Calculated properties

L12 GeNi₃ (space group Pm-3m) / PBEsol / volume 11.0 Å³/atom
tetragonal CaCoGe₂Ru (space group I-4m2) / PET-OMat-S (machine-learned potential) / polycrystalline shear modulus in the Voigt-Reuss-Hill approximation 53.92 GPa / E_Hill 136.7 GPa / single-crystal elastic constant C11 174.6 GPa / single-crystal elastic constant C12 62.23 GPa / single-crystal elastic constant C13 67.10 GPa / single-crystal elastic constant C33 142.2 GPa